First-principles data

monoclinic ZrO₂ [P2₁/c, #14], Cr replacing Zr, charge +2, atom: Zr with 7 O at 1.98 to 2.86 Å, 4.2 Å from the defect
functional: DFT-r2SCAN
remark: metastable, as the same atoms form a lower defect; the ground state's spin is unsure
ground-state q_Bader(Zr): 2.63 e
shift in the QTAIM atomic charge of Zr from its value in the defect-free crystal: -0.03 e

Ta₂N [P3̄1m, #162], Zr diffusing by the vacancy mechanism, substitutional on the Ta site, paired with V_Ta
functional: DFT-r2SCAN
q_Bader(Zr) at the transition state: 1.32 e
μ(Zr) at the transition state: 0 μB
saddle-point relaxation volume: 1.5 Å³
minimum Zr-N distance at the transition state: 2.18 Å
minimum Zr-Ta distance at the transition state: 2.61 Å

interstitial Zr in amorphous Ti₃₈B₂₅N₃₇, relaxed from the largest voids, site-averaged
functional: DFT-r2SCAN
remark: a learned potential made the glass
Zr Bader charge at the local minimum: 1.92 e
Bader volume of Zr at its equilibrium site: 12.4 Å³
local magnetic moment of Zr in the relaxed position: 0 μB
nearest-neighbour distance from Zr at its equilibrium position: 2.15 Å

low-cristobalite SiO₂ (101) facet terminated by single silanols at 4.9/nm², Zr atom (bonded to 4 O, and to O of the surface) of intact adsorbed Zr(OEt)4, adsorbed at a surface density of 0.61 × 10¹⁴ per cm²
functional: r²SCAN on r²SCAN+rVV10 geometries
ground-state partial charge on Zr from Bader analysis: 2.60 e
final-state partial charge on Zr from Bader analysis, including the charge of the core hole: 2.63 e
Bader electrons gained by the adsorbate upon core-hole creation (overestimates the charge transfer): 0.11